Computed values

compound, symmetry, functional, "calculated smallest direct band-gap energy Eg,dir [eV]", calculated band gap with SOC [eV], calculated SOC-corrected minimum direct gap [eV]
HgAu2F8, "P4/mcc, tetragonal", HSE06, 3.63, 3.50, 3.50